Computed values

- O/Ag(111) at +3% strain: r²SCAN (VASP, free layers: 2, k points: 12, layers: 4) adsorption energy E$_{ads}$ of O at 1/4 monolayer -0.62 eV, adsorption-induced work-function shift ΔΦ at θ = 1/4 ML 1.12 eV
- O/Co(0001) at +3% strain: r²SCAN (VASP, four layers) adsorption energy E$_{ads}$ of O at 1/4 monolayer -2.88 eV, adsorption-induced work-function shift ΔΦ at θ = 1/4 ML 0.52 eV